{"formula": "C18H16N2S3", "sg": "C2/c", "xc": "r²SCAN+rVV10", "electron mass (along b) [m_e]": 3.2, "electron mass (at 2° from the normal to the bc plane) [m_e]": 7.8, "electron mass (at 2° from c) [m_e]": 18}
{"formula": "Ca4Pt", "sg": "Pm-3m", "xc": "r2SCAN", "states at Fermi level with spin-orbit coupling [per eV per atom]": 0.63, "cohesive energy with spin-orbit coupling [eV/atom]": 3.14}